Q: What does HSE06 on r2SCAN geometries give for a Ga atom (bonded to 4 O at 1.80 to 1.92 Å) in amorphous InGaZnO4 (cooled at 3 K/ps) (defect-free, quenched sample 1) (remark: such values missed their lab check; a learned potential made the glass)?
A: The C_Q(⁷¹Ga) is 20.5 MHz.